Formula & Symmetry & Functional & E above hull [meV atom⁻¹] \\
\hline
V-Cr-Al compound VCrAl & I4mm & DFT (r2SCAN) & 24 \\